compound & system & method & remark & stable charge across the gap of Si [e] \\
\hline
vacant O site near the junction of SiO2 with the (110) surface of Si & within a-SiO2, 0.9 Å beyond interface 2, first shell of 2 Si & HISS & one site in one model; shallow levels aren't counted & 0.00 \\